DFT results

Q: What does HSE06 give for the sodium bismuth niobium oxide NaBi$_{5}$Nb$_{4}$O$_{18}$ (Cm)?
A: The calculated bandgap energy is 4.14 eV.
In the lab, Na0.5Bi2.5Nb2O9 (alloy, Aurivillius, Cmc21) shows an optical gap of 3.46 eV (ceramic, 298 K, Tauc-Lorentz gap, spectroscopic ellipsometry).